DFT results

Cu20NbO12(AsO4)7 (P1)
functional: r²SCAN+U
magnetic moment per atom: 0.00 μB per atom

ordered ZnTe0.875Se0.125 (F-43m)
functional: r²SCAN+rVV10
theoretical electronic band gap: 1.36 eV

L12 VRh3
functional: r²SCAN
modulus of rigidity: 170 GPa
modulus of elasticity: 425 GPa

Nd5As2O10Cl (C2/m)
functional: HSE06
remark: 4f levels left out
theoretical electronic band gap: 4.49 eV

rhombohedral K2Sn2O3(0001) slab
functional: r²SCAN+rVV10
E_surf: 0.39 J m-2

YFe (R-3m), compare: elements
functional: BEEF-vdW
BEEF-vdW formation energy: 0.007 eV atom⁻¹
standard deviation σ_BEEF of the formation energy E_f: 0.124 eV atom⁻¹

Aurivillius-phase SrBi2Ta2O9 (Cmc21)
functional: G₀W₀@r²SCAN (with r²SCAN's spin-orbit coupling added)
theoretical minimum direct band gap (G0W0+SOC): 4.21 eV
theoretical energy difference between the lowest direct and fundamental quasiparticle gaps (G₀W₀ including spin–orbit coupling): 0.05 eV

Zr4BN3 (C2/m), spin-unpolarized
functional: r²SCAN
formation energy: -1.64 eV atom⁻¹